First-principles data

Calculations on Al3AsS3 (Cmc2_1, #36) with r²SCAN yield a shear modulus of 31 GPa and a Young's modulus of 76 GPa.
Calculations on Gd2YAl3Si2O10N2 (I4_1/a, #88) with r2SCAN+U ΔSCF, scaled to measurement yield an estimated energy of Ce³⁺'s lowest 4f-5d absorption of 1.99 eV.
Calculations on ordered LiZnGa0.5Al0.5As2 (I-42m, #121) with r²SCAN yield a shear modulus of 46 GPa and a Young's modulus of 111 GPa.
With r²SCAN, we obtain for CoNi3Al4 (Im-3m) a largest atomic moment of 1.21 μB, a magnetisation of 0.19 T, a size of the spin polarisation at Fermi level of 16 % and a lead of parallel spins over the best other order of 10 meV per magnetic atom.
With r²SCAN, we obtain for a (010)-oriented surface of OsIr2 intermetallic (Cmcm, #63) a surface energy of 2.95 J/m².
Calculations on a (010)-oriented surface of ordered MgGe0.5Si0.5N2 (Pc, #7) with r²SCAN yield an adsorption energy of whole CH4 in r2SCAN of -0.24 eV.
With r²SCAN, we obtain for a neutral Pt vacancy defect in BaPtAu4 intermetallic (P-6m2, #187) (Pt-rich conditions) a formation energy of 0.54 eV.
Calculations on a (001)-oriented surface of CuAl3P2Se2 (P-4m2, #115) with r²SCAN yield a surface energy of 0.34 J/m².
With r²SCAN, we obtain for Nb3Mo7 intermetallic (C2/m, #12) a density of 9.71 g/cm³, an energy above competing phases of 6 meV/atom, a cohesive energy of 5.97 eV/atom and a states at Fermi level of 0.47 per eV per atom.
Calculations on tungsten oxide (W2O5) (C2/c, #15) with HSE yield a computed band gap of 0.00 eV.
Calculations on Pa2CuAu3 intermetallic (Fmmm, #69) with r²SCAN yield a bulk modulus of 135 GPa.
With the study of doping limits (r2SCAN+rVV10, against HSE06's band edges), we obtain for Ge2Sb2Se5 (P-3m1) a n-type doping limit below the conduction-band bottom of 0.53 eV and a p-type doping limit above the valence-band top of 0.04 eV.
With HSE, we obtain for ordered Ge0.75Si0.25O2 (Cmmm, #65) a computed least direct gap of 4.44 eV.
Calculations on magnesium mercury arsenide (Mg2HgAs2) (Ibca, #73) with r2SCANh yield a computed least direct gap of 1.02 eV, a computed band gap with spin-orbit coupling of 0.71 eV, a density of 5.44 g/cm³ and an energy above competing phases of 92 meV/atom.
Calculations on Mn3Po(SeO3)8 (P-1, #2) with HSE yield a computed band gap of 2.52 eV.
Calculations on Ag2CdGeS4 (Pna21) with r2SCANh yield a volume of 23.0 Å³ per atom.